Computed values

Calculations on PbFCl-type SrIF with r2SCAN+U ΔSCF, scaled to measurement yield an estimated lowest Eu²⁺ 4f→5d absorption energy of 3.02 eV.

Calculations on CaBeF4 (space group I41/a, No. 88) with r2SCAN+U ΔSCF, scaled to measurement yield an estimated lowest Eu²⁺ 4f→5d absorption energy of 3.30 eV.